orthorhombic Ca1 Mg3 Te4 (#31) by DFT-HSE06 -> calculated minimum direct band gap 3.25 eV, bandgap calculated with spin–orbit coupling (SOC) 3.01 eV, ρ 3.57 g/cm3, signed distance to the hull of all other phases (positive above) 72 meV/atom
monoclinic Pt1 S1 Si1 (#4) by r2SCANh -> calculated minimum direct band gap 1.76 eV, ρ 8.59 g/cm3